DFT results

a-Ga-Zn-O (cation ratio Ga:Zn = 2:1), hydroxyl's O at an O vacancy holding two H (charge +2) by LAK ΔSCF on r²SCAN geometries (remark: a learned potential made the glass; without the cell's charged background, about 0.2 eV higher per unit of positive charge; some sites include a lasting rearrangement of the glass) => mean O 1s binding energy of 8 sites minus that of all O atoms in the defect-free film 1.90 eV, minimum ΔEB(O 1s) over 8 sites, referenced to the mean for O in the defect-free film 0.78 eV, ΔBE(O 1s) relative to the O mean in the defect-free film (max of 8 sites) 2.31 eV
diffusion of the pair of substitutional Mn and a vacancy on Ru sites along the Σ3 (112)[1-10] symmetric tilt grain boundary in CsCl-type RuAl by DFT-PBEsol (remark: not checked against measurements; a path might leave an antisite behind) => barrier height for diffusive migration along [11-1] 3.01 eV, migration barrier along the easiest direction, referenced to bulk -0.06 eV, migration barrier in the easiest direction minus the bulk's, plus the segregation energy -0.35 eV
rutile SnO2, tin-site copper, charge 0, spin 3/2, about C2v symmetry, nucleus: Sn with 6 O at 2.05 to 2.08 Å, 3.69 Å from the atom with the most spin, mean of 4 alike by DD-PBE0 on HSE06 geometries (remark: the ground state is unsure; the isotropic part lacks core polarization) => a_iso(¹¹⁹Sn) 16.5 MHz, axial component b of the tin-119 hyperfine tensor (A∥ = A_iso + 2b) -1.63 MHz
amorphous oxide with a metal composition of In:Ga:Zn = 3:1:1, Zn atom (bonded to 3 O; to 4 O without the defect; 2.42 Å from the defect) at an O vacancy (charge 0; the missing O was bonded to 3 In and 1 Zn; nearest metals In at 1.8 Å, In at 2.1 Å, Zn at 2.4 Å, In at 2.4 Å and Ga at 2.9 Å) by LAK on r²SCAN geometries (remark: such values missed their lab check; a learned potential made the glass) => C_Q (e²qQ/h) of ⁶⁷Zn 54.4 MHz
C1 Mo1 (P-6m2), solute Re atoms, chemical potentials bounded by the elemental phases or spontaneous vacancy formation, competing compounds not considered by optB86b-vdW on r²SCAN geometries (remark: the same calculation in r2SCAN missed its lab check; this route is in doubt) => Q (V_Mo mechanism, equilibrium, Mo-rich, from the most stable site) 9.35 eV, equilibrium Ea for Mo-vacancy-assisted diffusion from the ground-state site, C-rich 8.90 eV
added Ba atom in a-La2O3, net charge +2, mean of the cells by HSE06 on r²SCAN geometries (remark: not checked against measurements; a learned potential made the glass; the glass settles at the lowest site, which raises the barrier; a lower path may be missing) => activation barrier for moving 10 Å from the ground-state site 4.33 eV
C1 Si1 (F-43m), substitutional O on the C site at the (111) intrinsic stacking fault, defect charge of 0 by r²SCAN (VASP) (remark: not checked against measurements; the charge may not stay on the guest; a lower structure may be missing) => segregation energy at the site closest to the fault plane (negative = bound) 0.558 eV, segregation energy at the lowest-energy site near the fault (negative = bound) 0.182 eV, change in the fault energy per 1% of sites (of the C sites, estimated for a dilute random solution) 30.4 mJ/m²
Ru2Al3 (I4/mmm), Li migration by the vacancy mechanism, on Al's site, paired with a vacancy of Al by RPBE on r²SCAN geometries (remark: the same calculation in r2SCAN missed its lab check; an upper bound) => diffusion activation energy at constant vacancy concentration 0.85 eV
Si1 Ti1 (Pnma), bromine interstitial migration, at the rate-limiting saddle point for three-dimensional migration, Br adjacent to 6 Ti and 4 Si, host Si shifted off the lattice sites, while at equilibrium Br replaces one Si and pushes it out by DFT-r2SCAN => ħω_min of the three Br normal modes (frozen host) 21 meV, Br vibrational energy ħω (middle of three modes, frozen host lattice) 23 meV, energy of the highest of the three local vibrational modes of Br in a frozen host lattice 26 meV
SiH3SiH2 adsorbed on (100)-oriented, Co/Si-terminated CoSi after prior adsorption of 4.3 PF3 per nm², supercell area of 1.17 nm² by RPBE//rev-vdW-DF2 (remark: the same calculation in rev-vdW-DF2 missed its lab check on clean surfaces) => ΔE_form (ref. SiH4(g) and H2(g)) 0.49 eV, ΔE_ads relative to the clean surface (positive = weaker adsorption) 1.99 eV
bixbyite In2O3 (Ia-3), Mo on In's site next to interstitial O, charge +1, C1 symmetry by PBEsol at r²SCAN's lattice => d(O–Mo) at the defect 1.806 Å
non-crystalline Ta2O5, reaction Ta-O + CH3OH → Ta-OCH3 + H-O of one molecule with one Ta-O bond, one 1.97 Å bond screened for low saddle-point and product energies, nearest neighbours 6 O for the attacked Ta and 2 Ta for the leaving O, whose bond angle is 171° by r²SCAN+rVV10 (remark: this method missed its lab check on reaction energies; a learned potential made the glass; other bonds change too; the search is unsure in glasses with a metal; the attacked bond doesn't fully break) => E(product) − E(empty glass) − E(free molecule) -0.78 eV
HCHO* on F-precovered Rh(111), 11.9 F nm⁻², supercell area of 1.01 nm² by rev-vdW-DF2 (remark: this method missed its lab check on clean surfaces) => Ead (negative = bound) -1.22 eV, ΔE_ads relative to the clean surface (positive = weaker adsorption) -0.09 eV
hydroxylated (101) face of α-cristobalite SiO2 with 4.9 OH nm⁻² present as single silanols, band of the rock of CH3 bonded to Si (mixed with the antisymmetric Si-C stretch of CH3 bonded to Si; the 2nd highest in wavenumber of 3 such; 2 modes per cell) at the reacting site before the step O-SiMe3* + ZrCp(NMe2)3 → O-Zr(C5H5)(NMe2)2* + SiMe3(NMe2) (earlier: SiMe3(NMe2) binds at O-H and loses NMe2 as HNMe2), 1.6 nm² surface cell by r²SCAN+rVV10 => weight of the assigned motion in the band 58 %
diamond (C), substitutional gadolinium atom, neutral charge state with 1 unpaired electron by r²SCAN + T-matrix and Boltzmann transport (remark: this method missed its lab check; leaves out scattering by the defect's spin or reorientation; the force constants are rough; its structure depends on the supercell's size) => threshold defect concentration (10% decrease in lattice thermal conductivity κ_lat, 300 K) 6e+17 per cm³, threshold defect concentration (50% decrease in lattice thermal conductivity κ_lat, 300 K) 1.1e+19 per cm³
an extra F atom in amorphous Ta50N32O18, mean over cells, most stable site half filled in equilibrium with ideal F2 gas by RPBE on rescaled r²SCAN geometries (remark: not checked against measurements; a site's energy may be too low, if the glass itself settled; a cell of the glass isn't fully settled; a most stable site has a host atom moved to another place, and a lower one may have been missed; a learned potential made the glass) => log₁₀[p_gas(25 °C)/bar] -115.6, log₁₀[p_gas(100 °C)/bar] -90.6, log₁₀[p_gas(400 °C)/bar] -46.5
reaction W((CH3)3CN)2(N(CH3)2)2* → W((CH3)3CN)(N(CH3)2)2* + (CH3)3CN* on W(110) by rev-vdW-DF2 => W-N bond length in the transition state (breaking bond) 3.58 Å, ν_imag of the transition state (magnitude, slab frozen) 66 1/cm, Bader charge on the adsorbate in the transition state (net) -1.32 e, E_ZPE(TS) − E_ZPE(IS) 0.00 eV
a-Ga-Zn-O (cation ratio Ga:Zn = 5:1), Ga atom (with a share of the trapped electrons; neighbours O at 1.86, 1.90 and 1.94 Å; nearest metal Ga at 2.46 Å; 1.56 Å from the defect) at an O vacancy (charge 0; the missing O was bonded to 3 Ga and 1 Zn; nearest metals Ga at 1.6 Å, Ga at 1.8 Å, Ga at 2.1 Å, Zn at 2.7 Å and Ga at 3.5 Å) by DFT-r2SCAN (remark: such values missed their lab check; a learned potential made the glass) => ⁷¹Ga C_Q -17.9 MHz, quadrupole asymmetry parameter η 0.63
Ge(111) surface with every top-layer Ge atom singly H-terminated, reaction Ge-H* + WF6 → Ge-WF5* + HF (ligand exchange on a hydrogen-ended surface), 1.25 nm² supercell by transition-state theory on HSE06-D3(BJ)//r²SCAN+rVV10 (remark: not checked against measurements; its electronic state is in doubt) => log10 k_ads→TS (k in s⁻¹) at 100 °C -10.2, log10 k_ads→TS (k in s⁻¹) at 200 °C -5.7, log10 k_ads→TS (k in s⁻¹) at 300 °C -2.7, log10 k_ads→TS (k in s⁻¹) at 400 °C -0.6
dissociation of adsorbed AlH(CH3)2 into adsorbed Al(CH3)2 and H on Al/Sc-terminated Al3Sc(111) with 5.2 preadsorbed I atoms per nm², supercell area of 1.16 nm² by harmonic transition-state theory on r²SCAN+rVV10//rev-vdW-DF2 (remark: the same calculation in rev-vdW-DF2 missed its lab check on clean surfaces' barriers; any barrier to entering the layer is left out) => log10 of the unblocked reaction probability per gas-surface encounter at 300 °C (no blocking by the layer) 0.0
ligand-exchange pathway from TaH3I2 + SiH4 to TaH4I + SiH3I in the gas phase by transition-state theory with Eckart tunneling on PW6B95-D3(BJ)//ωB97X-D3(BJ) (remark: not checked against measurements) => common logarithm of the high-pressure limiting rate coefficient in cm³ molecule⁻¹ s⁻¹ at 100 °C -25.7, common logarithm of the high-pressure limiting rate coefficient in cm³ molecule⁻¹ s⁻¹ at 200 °C -22.0, common logarithm of the high-pressure limiting rate coefficient in cm³ molecule⁻¹ s⁻¹ at 300 °C -19.6, common logarithm of the high-pressure limiting rate coefficient in cm³ molecule⁻¹ s⁻¹ at 400 °C -18.2
monoclinic HfO2, aluminum-lutetium pair (Al_Hf–Lu_Hf), charge state -1, total spin 1/2, approximate point group C1 by DFT-HSE06 (remark: this charge is never the stable one) => net unpaired spin on all aluminum atoms combined -0.01 electrons, net unpaired spin on all hafnium atoms combined -0.02 electrons, net unpaired spin on all lutetium atoms combined 0.01 electrons, net unpaired spin on all oxygen atoms combined 1.02 electrons
gaseous Pt(CH3S)(CH3)(cod), cod: 1,5-cyclooctadiene by ωB97X-D3(BJ) => μ_tot 4.30 D
wurtzite AlN (P63mc), carbon-carbon pair (C_N–C_N), charge +3, spin 1/2, about Cs symmetry, nucleus: Al with 3 N at 1.81 to 2.19 Å, 2 C at 1.93 to 2.24 Å and 2 Al at 2.61 Å, 2.24 Å from the atom with the most spin by PBEsol on HSE06 geometries => Voronoi spin population of the atom 0.104 electrons
Na monomer on Au(100) by r²SCAN+rVV10 (remark: this method missed its lab check on barriers) => surface migration energy by the hopping mechanism, easiest direction 0.195 eV, barrier for replacement of a surface-layer atom by the adatom (exchange process) 0.746 eV
a-In-Ga-O (cation ratio In:Ga = 1:2), O atom (bonded to 1 In and 2 Ga; 3.04 Å from the defect) at an O vacancy holding one H (charge +1; as H on metal; the missing O was bonded to 2 In and 1 Ga; nearest metals Ga at 1.9 Å, In at 2.7 Å, Ga at 3.0 Å, Ga at 3.2 Å and In at 3.2 Å) by DFT-r2SCAN (remark: such values missed their lab check; a learned potential made the glass) => ¹⁷O QCC (C_Q) 5.77 MHz, quadrupole asymmetry parameter η 0.25
TiN (Fm-3m), cleavage through a sheet of Pt on Ti sites in the (100) plane, 2.79 Pt per nm² or 1 per 4 primitive cells of the plane, neutral cell, cut between atomic planes 2.12 Å apart, with Ti and N outermost on both sides by DFT-r2SCAN (remark: not checked against measurements) => W_sep(with Pt) − W_sep(pure) per Pt atom for rigid cleavage -1.51 eV, theoretical cohesive strength for rigid-block separation 24.4 GPa, relative change in cohesive strength (peak traction) vs. the pure crystal -23.7 %
a-In-Zn-O (cation ratio In:Zn = 1:3), In atom (bonded to 6 O; 3.89 Å from the defect) at an O vacancy holding one H (charge -1; as H on metal; the missing O was bonded to 1 In and 3 Zn; nearest metals Zn at 1.3 Å, In at 2.0 Å, Zn at 2.1 Å, Zn at 2.3 Å and Zn at 3.1 Å) by DFT-r2SCAN (remark: not checked against measurements; a learned potential made the glass; it may ionize in a larger cell; metals trap two of the electrons, and in HSE06 such forms are almost never as stable as charge +1; without the cell's charged background, about 0.2 eV higher per unit of positive charge; with the core hole its sign may differ) => ΔEB(In 1s, initial state) with respect to the pristine-film In average 0.02 eV, initial-state contribution to the In 1s binding energy shift, referenced to the same atom with no defect present -0.14 eV
α-Al2O3 (R-3c), lanthanum-copper pair (La_Al–Cu_i), charge 0, spin 1/2, about C1 symmetry, nucleus: O with 4 Al at 1.85 to 1.99 Å, 2.4 Å from the atom with the most spin by DD-PBE0 on HSE06 geometries (remark: this charge is never the stable one) => isotropic hyperfine interaction with the oxygen-17 nucleus -70.7 MHz, electron–nuclear dipolar coupling constant T for ¹⁷O (A∥ = A_iso + 2T) -8.04 MHz, CQ(¹⁷O) 2.47 MHz, Voronoi spin population of the atom 0.056 electrons
substitutional B on the Ni site in amorphous Ni60Nb40, averaged over the different sites by DFT-r2SCAN (remark: not checked against measurements; a learned potential made the glass; only 2 sites gave a value) => formation energy of the substitutional atom, bulk B and Ni references -0.21 eV
Ru(10-10) with 6.5×10¹⁴ cm⁻² Cl adsorbed on the terrace, etch step *RuCl3 + *Cl → RuCl4(g) (the Ru is an adatom, and takes Cl from the terrace), 0.92 nm² supercell by r²SCAN+rVV10 (remark: not checked against measurements; a structure isn't fully relaxed; r2SCAN+rVV10's magnetism here may be an artefact; the open-shell product is less sure) => overall energy barrier, desorption included (largest energy rise from any state to any later state) 5.77 eV
reaction Sc(cyclo[C(CH2)CHCHCHCH])(MeCp)2* → Sc(MeCp)2* + cyclo[C(CH2)CHCHCHCH]* on Sc/Si-terminated ScSi(010) (axes c < a < b) by harmonic transition-state theory on RPBE//rev-vdW-DF2 => log10 of the site-normalized backward rate constant in s⁻¹ at unit coverages, 300 °C 3.5